Simulation summary

DFT-PBE gives Mn₃SnN [No. 166] (under biaxial strain of +1.5% in the (0001) plane) a DOS within ~0.4 eV of E_F of 0.661 states/eV per atom, a maximum site-projected spin moment of 2.740 μB, an elastic strain energy of 4.109 meV/atom and a half-trace of the in-plane stress tensor (compression negative) of 3.576 GPa. In the lab, unstrained Mn3SnN (T1 tetragonal (c/a > 1)) shows an ordered moment of 3.5 μB (for Mn, Mn(III) site, approximate, preliminary data, neutron diffraction).
DFT-PBE predicts that CoAgP₄ [No. 14] (constrained to the CoAgAs₄ lattice) has a DOS within ~0.4 eV of E_F of 0.506 states/eV per atom.
GFN1-xTB (tight binding) gives Nb₂WMoSe₈ [No. 25] (+1% biaxial strain in (010), no Poisson relaxation) a DOS within ~0.4 eV of E_F of 0.615 states/eV per atom, an elastic strain energy of 1.619 meV/atom and a half-trace of the in-plane stress tensor (compression negative) of 1.194 GPa.
DFT-PBEsol predicts that Zr2SiN4 [Fd-3m] has a DOS within ~0.4 eV of E_F of 0.284 states/eV per atom, a Voigt–Reuss–Hill shear modulus of 129.1 GPa, a polycrystalline Young's modulus (Hill) of 328.2 GPa, a C11 of 415.3 GPa, a C12 of 150.3 GPa and a C44 of 126.9 GPa.
DFT-PBEsol predicts that Fe₂CoNiB₂ [No. 28] (under biaxial strain of +1% in the (001) plane) has a DOS within ~0.4 eV of E_F of 0.894 states/eV per atom, a degree of spin polarisation around E_F of -30.52 %, a maximum site-projected spin moment of 1.793 μB, an elastic strain energy of 1.928 meV/atom and a half-trace of the in-plane stress tensor (compression negative) of 3.855 GPa.
DFT (LDA) predicts that Ta₃WC₄ [No. 15] has a DOS within ~0.4 eV of E_F of 0.322 states/eV per atom.
optB88-vdW predicts that CoNiSi₄ [No. 166] (uniaxial strain ∥ [11̄00]: +0.5%) has a DOS within ~0.4 eV of E_F of 0.208 states/eV per atom.
DFT-PBEsol predicts that Ag₆AsPO₈ [No. 195] (external pressure of 8 GPa) (remark: doubtful) has a DOS within ~0.4 eV of E_F of 0.079 states/eV per atom.
PBE+D3(BJ) predicts that WNbS₄ [No. 11] (external pressure of 6 GPa) has a DOS within ~0.4 eV of E_F of 0.357 states/eV per atom.
DFT-PBEsol gives Al₈NAs₄Sb₃ [No. 156] a DOS within ~0.4 eV of E_F of 0.087 states/eV per atom.
DFT-PBE gives V₃PdHg₈ [No. 123] (remark: doubtful: the average over energy may be far from the value at the Fermi level itself, and can even change the other way) a DOS within ~0.4 eV of E_F of 0.742 states/eV per atom.
DFT-r2SCAN predicts that Fe2IrPd [P4/mmm] (-0.8% biaxial strain in the (001) plane) (remark: doubtful: the average over energy may be far from the value at the Fermi level itself, and can even change the other way) has a DOS within ~0.4 eV of E_F of 0.546 states/eV per atom.
DFT-r2SCAN predicts that Ti₃MoAl₈ [No. 38] (uniaxial strain ∥ [100]: +0.75%) has a DOS within ~0.4 eV of E_F of 0.496 states/eV per atom, an elastic strain energy of 0.426 meV/atom and a uniaxial normal stress (compression negative) of 1.283 GPa.
DFT-PBE predicts that Au₃CuSn₄ [No. 51] has a DOS within ~0.4 eV of E_F of 0.364 states/eV per atom.
rev-vdW-DF2 gives Ag₂CuSn [No. 6] (uniaxial strain ∥ [010]: +1.6%) a DOS within ~0.4 eV of E_F of 0.260 states/eV per atom.
WC predicts that Hf₂Ti₅N₇ [No. 12] (ordered C2/m structure with 48% unlike-atom pairs) has a DOS within ~0.4 eV of E_F of 0.421 states/eV per atom.